DFT results

Formula & Space group & System & experiment & Method & Remark & Result \\
\hline
U3ReO12 & Im-3m & - & - & HISS & - & highest spin moment of any atom 0.303 Bohr magnetons \\
FeZrBr6 & C2/m & S_Br (site 2 of 2), 1 out of 24 & - & optB88-vdW+U & doubtful: the run may have ended in a false, metastable or unconverged electronic or spin state & highest spin moment of any atom 3.663 Bohr magnetons \\
YbCrO3 & Pnma & - & ordered moment = 2.8 μB (for Cr, 4.2 K) & r2SCAN & 4f levels left out; 4f moments left out & highest spin moment of any atom 2.816 Bohr magnetons \\
MnB2SnO6 & R-3 & - & - & OFR2 & - & highest spin moment of any atom 4.538 Bohr magnetons \\
MoNCl3 & P-1 & V_N^{0} (site 2 of 2), supercell of 40 atoms & - & HSE06 & doubtful: the result may have an error that comes from the set-up or the analysis & highest spin moment of any atom 0.897 Bohr magnetons \\
NaBa2Ni3O6 & Fmmm & - & - & AK13 & - & highest spin moment of any atom 0.368 Bohr magnetons \\
Ga14Se7BiTe13 & P1 & - & - & rev-vdW-DF2 & doubtful & highest spin moment of any atom 0.038 Bohr magnetons \\
CuAlF6 & R-3 & - & - & PBEsol & - & highest spin moment of any atom 1.098 Bohr magnetons; median optical transition energy 2.107 eV \\
AgAlO2 & P63/mmc & Nb substituting for Ag, 1 in 8 & - & r2SCAN & doubtful & highest spin moment of any atom 0.811 Bohr magnetons \\
CsCaMnCl6(100) slab & C2 & 6.9 Å thick layer & - & HSE06 & - & highest spin moment of any atom 3.775 Bohr magnetons \\
fergusonite GdNbO4(110) slab & - & 4.8 Å thick layer & - & PBEsol & - & highest spin moment of any atom 6.814 Bohr magnetons \\
Ca2TeCl2 & P-3m1 & Sb_Te, 1 out of 6 & - & r2SCAN & - & highest spin moment of any atom 0.433 Bohr magnetons \\
K2CuO2 & - & (110) slab, thickness t ≈ 11 Å (ordered-cell indices), Hg substitution at the outermost Cu sites & - & r2SCAN & - & highest spin moment of any atom 0.422 Bohr magnetons \\
kaliochalcite (KH3Cu2S2O10) & - & - & - & AM05 & - & highest spin moment of any atom 0.599 Bohr magnetons \\
CsMnVCl6(11-20) slab & P312 & 9.5 Å thick layer & - & PBEsol & - & highest spin moment of any atom 4.430 Bohr magnetons \\
BaNbRhO6(11-20) slab & P312 & 10.5 Å thick layer & - & PBEsol & doubtful: the cells may be in different spin or electronic states, so their differences needn't come from the stated change & highest spin moment of any atom 0.508 Bohr magnetons \\
In2GaAl3P6 & P3m1 & neutral Al vacancy (site 2 of 3), 36-atom cell & - & PBEsol+D3(BJ) & - & highest spin moment of any atom 0.107 Bohr magnetons \\
Mg2Cr2O7 & - & (110) slab, thickness t ≈ 15 Å (ordered-cell indices), Se substitution at the outermost O sites & - & r2SCAN & - & highest spin moment of any atom 1.811 Bohr magnetons \\
NiWO4(001) slab & P21/c & 5.0 Å thick layer & - & PBEsol+U & - & highest spin moment of any atom 1.721 Bohr magnetons \\
FrCdCl3 & Pm-3m & neutral Fr vacancy, 40-atom cell & - & r2SCAN & - & highest spin moment of any atom 0.038 Bohr magnetons \\
Ba2MnB2O6(010) slab & C2/m & 8.0 Å thick layer & - & r2SCAN & not the ground state & highest spin moment of any atom 4.359 Bohr magnetons \\
CaV2O5 & Pmmn & - & - & r²SCAN+D3(BJ) & not the ground state & highest spin moment of any atom 0.778 Bohr magnetons \\
Cr2Si2O7 & C2/m & - & - & r²SCAN+rVV10 & not the ground state & highest spin moment of any atom 2.595 Bohr magnetons \\
Pu4S3OF4 & I-42m & - & - & HSE06 & doubtful: the result may have an error that comes from the set-up or the analysis & highest spin moment of any atom 4.472 Bohr magnetons \\
NiO & I4/mmm & - & NiO (Fm-3m): ordered moment = 2 μB (for Ni, bulk) & HSE06 & - & highest spin moment of any atom 1.742 Bohr magnetons \\
m-ZrO2 & - & W_Zr, 1 out of 8 & - & optB88-vdW & doubtful: differences from other cells or methods may come from unequal k-meshes, smearings or other settings & highest spin moment of any atom 1.382 Bohr magnetons \\
BiSeO & I4/mmm & N_O, 1 out of 10 & - & HLE16 & - & highest spin moment of any atom 0.109 Bohr magnetons \\
V2MoO6(001) slab & P42/mnm & 16.5 Å thick layer & - & HSEsol & - & highest spin moment of any atom 1.480 Bohr magnetons \\
TiVO4 & C2/m & - & - & PBEsol+SOC & - & highest spin moment of any atom 0.891 Bohr magnetons; largest absolute orbital contribution to an atom's magnetic moment 0.017 Bohr magnetons \\
Fe5Co7 & P3m1 & - & - & r2SCAN & doubtful: the result may owe much to the strain of another method's geometry & highest spin moment of any atom 2.672 Bohr magnetons \\
AgNiO2(100) slab & C2/m & 10.4 Å thick layer & - & r²SCAN+rVV10 & - & highest spin moment of any atom 0.828 Bohr magnetons \\
Sr2MnO3F(100) slab & P4/nmm & 3.8 Å thick layer & - & HSE12s & not the ground state & highest spin moment of any atom 3.448 Bohr magnetons \\